Computed values

hydroxylated α-phase Al$_2$O$_3$(0001) at 15.3 bridging OH per nm², reaction O-H* + AlMe2Cl → O-AlMe2* + HCl (first ligand exchange), cell area 1.37 nm² | r2SCAN+rVV10 (remark: the saddle may be that of another motion; charges from the smooth valence density) | atoms-in-molecules (Bader) charge on the reacting hydrogen in the activated complex 0.35 e | atoms-in-molecules (Bader) charge on the reacting aluminum in the activated complex 2.37 e | atoms-in-molecules (Bader) charge on the reacting chlorine in the activated complex -0.35 e